DFT results

Y₃Pd₂(100) slab [P4/mbm], 15.4 Å film by HISS → theoretical electronic band gap 0.00 eV
LaRhNiP₂(100) slab [P4/nmm], 12.2 Å film by HISS → theoretical electronic band gap 0.00 eV
BaRuAs [P4/nmm] by HSE06 → theoretical electronic band gap 0.00 eV
CoNi5 [Cmmm] by r2SCAN+rVV10 → theoretical electronic band gap 0.00 eV
Co₂Ni₂InSb [P6̄m2] by HSE06 (remark: not the ground state) → theoretical electronic band gap 0.00 eV
Ba2Au2Sn [Immm] by BEEF-vdW → theoretical electronic band gap 0.00 eV
Sc₃NiZn₂ [P4/mmm] by HSE06 → theoretical electronic band gap 0.00 eV
Sc₂Pt₂Ga, (100)-oriented slab, about 8 Å thick (on the ordered crystal's own axes), with In for the outermost Ga by HSE06 → theoretical electronic band gap 0.00 eV